DFT results

Compound; Space group; Theory; Result
RbHgZnCl5; C2/c; r2SCAN+rVV10; theoretical band gap 2.5 eV
YAl2Ge2; P-3m1; r²SCAN; "unscreened plasma energy of free electrons 4.78 eV; least unscreened plasma energy over polarisations 1.83 eV; lowest plasmon 15.39 eV; interband onset 0.33 eV; sunlight absorbed by an opaque piece 49 %; daylight through a 10 nm film 28 %"
Na2BeB2O5; C2/c; r²SCAN; "bulk over shear modulus 1.88; longitudinal sound speed 6.55 km/s; transverse sound speed 3.65 km/s; mean sound speed 4.07 km/s; Debye temperature 557 K; minimum lattice thermal conductivity 1.6 W/(m K)"
GaSbO3; R-3; r2SCAN+SOC; "valence spin splitting 0.00 meV; valence spin splitting coefficient α 0.00 eV Å; conduction spin splitting 0.00 meV; conduction spin splitting coefficient α 0.00 eV Å"